crystal  system  theory  remark  result
W(110), with half a layer of O in threefold hollows (2×1)  surface W atom (bonded to O and 10 W; 1.2 Å below the surface's top heavy atom; one of 8 alike)  RPBE ΔSCF on r2SCAN+rVV10 geometries  its lab check passed, but had no case like this  W 4f7/2 binding energy (referenced to the Fermi level, calibrated to one measured line) 31.47 eV; W 4f7/2 CLS relative to the substrate component 0.08 eV
monoclinic HfO2(010) between W(110) electrodes  W atom (bonded to 2 O at 2.10 to 2.14 Å and 6 W at 2.66 to 3.29 Å; in the electrode's outer plane) in a stack  r2SCAN ΔSCF  atoms' shifts narrowly missed their lab check; one small model of the interface  W 4f7/2 binding energy relative to the Fermi level, calibrated to one measured line 31.57 eV; W 4f core-level shift relative to the mean binding energy inside the electrode 0.55 eV
Mo(110) with half a monolayer of O adsorbed at three-fold hollows in a (2×1) pattern  W atom (in F5W; bonded to 5 F, and to 2 O of the surface) of the adsorbed product of the step WF6 → WF5* + F*, surface coverage 0.89 nm⁻²  RPBE ΔSCF on r2SCAN+rVV10 geometries  its lab check passed, but had no case like this; its calibration, in a metal, may not carry over; the product may have lower forms; less sure for a transition metal in a compound  W 4f7/2 binding energy (referenced to the Fermi level, calibrated to one measured line) 34.15 eV
pristine surface of amorphous InGaZnO4  W atom (bonded to 6 C, and to Ga of the surface) of intact adsorbed W(CO)6, surface coverage 0.86 nm⁻²  HSE06 ΔSCF on r2SCAN+rVV10 geometries  its lab check passed, but had no case like this; one small patch, and a learned potential made the glass; its calibration, in a metal, may not carry over; a bond of the surface opens; less sure for a transition metal in a compound  W 4f7/2 BE (vs. E_vac of the adsorbate-free surface, one-point calibration to experiment) 38.13 eV
β-Si3N4(0001) with 6.0 NH2 and 6.0 NH per nm²  W atom (in F5W; bonded to 5 F, and to N of the surface) of the adsorbed product of the step N-H* + WF6 → N-WF5* + HF, coverage 0.67 per nm²  r2SCAN ΔSCF on r2SCAN+rVV10 geometries  its lab check passed, but had no case like this; its calibration, in a metal, may not carry over; the product may have lower forms; less sure, as electrons probably drifted into a level that the hole pulls down; functionals disagree widely; less sure for a transition metal in a compound  W 4f7/2 BE (vs. E_vac of the adsorbate-free surface, one-point calibration to experiment) 39.26 eV
(10-10)-oriented AlN whose outermost Al atoms each carry one NH2 and whose outermost N atoms each carry one H  W atom (in F5W; bonded to 5 F, and to N of the surface) of the adsorbed product of the step N-H* + WF6 → N-WF5* + HF, surface coverage 1.08 nm⁻²  r2SCAN ΔSCF on r2SCAN+rVV10 geometries  its lab check passed, but had no case like this; its calibration, in a metal, may not carry over; the product may have lower forms; less sure, as electrons probably drifted into a level that the hole pulls down; functionals disagree widely; less sure for a transition metal in a compound  W 4f7/2 BE (vs. E_vac of the adsorbate-free surface, one-point calibration to experiment) 39.41 eV
NiAl(110) (clean surface)  W atom (in C5O5W; bonded to 5 C, and to Al and Ni of the surface) of reacted W(CO)6 (split into C5O5W (on Al and Ni) and CO (on Ni)), surface coverage 1.08 nm⁻²  PBEsol ΔSCF on r2SCAN+rVV10 geometries  its lab check passed, but had no case like this; its calibration, in a metal, may not carry over; other products may be lower; less sure for a transition metal in a compound  W 4f7/2 binding energy (referenced to the Fermi level, calibrated to one measured line) 31.33 eV
orthorhombic Hf0.5Zr0.5O2 between W(001) electrodes with 6.0 more O per nm²  W atom (bonded to 2 O at 2.13 to 2.17 Å, 1 Cl at 2.44 Å and 7 W at 2.62 to 3.27 Å; bonded to the added Cl; in the electrode's outer plane that the polarization points towards) at Cl on O's site (1.5 Å into the orthorhombic Hf0.5Zr0.5O2 from the electrode's outer plane that the polarization points towards) in a stack  r2SCAN ΔSCF  atoms' shifts narrowly missed their lab check; one small model of the interface; the stack has a lower, rebuilt form; includes a wider rearrangement of the stack  W 4f7/2 binding energy relative to the Fermi level, calibrated to one measured line 31.36 eV; W 4f core-level shift relative to the mean binding energy inside the defect-free electrode 0.37 eV
MgO(100) (clean surface)  W atom (bonded to 6 C, and to Mg of the surface) of intact adsorbed W(CO)6, surface coverage 0.71 nm⁻²  r2SCAN ΔSCF on r2SCAN+rVV10 geometries  its lab check passed, but had no case like this; its calibration, in a metal, may not carry over; less sure for a transition metal in a compound  W 4f7/2 BE (vs. E_vac of the adsorbate-free surface, one-point calibration to experiment) 35.92 eV
adsorbate-free Ru (0001) facet  W atom (bonded to 5 Cl, and to 3 Ru of the surface) of intact adsorbed WCl5, surface coverage 0.99 nm⁻²  RPBE ΔSCF on r2SCAN+rVV10 geometries  its lab check passed, but had no case like this; its calibration, in a metal, may not carry over; at best metastable, as a reacted form is lower; about the mean of a spin-split line; less sure for a transition metal in a compound  W 4f7/2 binding energy (referenced to the Fermi level, calibrated to one measured line) 32.02 eV
hydroxylated monoclinic HfO2(-111), with 2.3 terminal OH and 2.3 bridging OH per nm²  W atom (bonded to 6 C) of intact adsorbed W(CO)6, coverage 0.76 per nm²  PBEsol ΔSCF on r2SCAN+rVV10 geometries  its lab check passed, but had no case like this; its calibration, in a metal, may not carry over; a bond of the surface opens; less sure for a transition metal in a compound  W 4f7/2 BE (vs. E_vac of the adsorbate-free surface, one-point calibration to experiment) 36.42 eV
a-Al2O3 between two W(110) contacts (6.2 extra O/nm²)  W atom (bonded to 3 O at 2.05 to 2.38 Å and 8 W at 2.63 to 3.29 Å; in the electrode's outer plane) in a stack  r2SCAN ΔSCF  atoms' shifts narrowly missed their lab check; one small model of the interface; the stack has a lower, rebuilt form  W 4f7/2 binding energy relative to the Fermi level, calibrated to one measured line 31.66 eV; W 4f core-level shift relative to the mean binding energy inside the electrode 0.55 eV
RuAl(110) (clean surface)  W atom (bonded to O and 4 Cl, and to 2 Ru of the surface) of intact adsorbed WOCl4, surface coverage 1.00 nm⁻²  RPBE ΔSCF on r2SCAN+rVV10 geometries  its lab check passed, but had no case like this; its calibration, in a metal, may not carry over; at best metastable, as a reacted form is lower; less sure for a transition metal in a compound  W 4f7/2 binding energy (referenced to the Fermi level, calibrated to one measured line) 32.80 eV
adsorbate-free Co (0001) facet  W atom (in C5O5W; bonded to 5 C, and to 3 Co of the surface) of reacted W(CO)6 (split into C5O5W (on Co) and CO (on Co)), surface coverage 1.19 nm⁻²  r2SCAN ΔSCF on r2SCAN+rVV10 geometries  its lab check passed, but had no case like this; its calibration, in a metal, may not carry over; other products may be lower; less sure for a transition metal in a compound  W 4f7/2 binding energy (referenced to the Fermi level, calibrated to one measured line) 30.96 eV